Q: What does HSE give for ULa₂O₆ [Immm]?
A: The computed band gap Eg is 3.2 eV.

Q: What does r2SCAN+U give for Pu₂Cs₃Br₉ [P3̄m1]?
A: The n(Cs 5p) per atom summed over filled states is 6.0, the VBM-referenced center of mass of the occupied Cs 5p partial DOS is -7.59 eV, the n(Pu 6d) per atom summed over filled states is 2.0, the n(Pu 5f) per atom summed over filled states is 5.3, the VBM-referenced center of mass of the occupied Pu 5f partial DOS is -0.55 eV and the n(Br 4p) per atom summed over filled states is 5.4.

Q: What does r2SCAN+rVV10 give for Ba2Sr2P2O [I4/mmm]?
A: The energy spacing of the two uppermost valence bands is 0.00 eV.

Task: estimate the r²SCAN result for PtLaRbO₃ [C2/m].
Answer: effective hole mass parallel to b 0.89 mₑ and c-axis hole effective mass 24 mₑ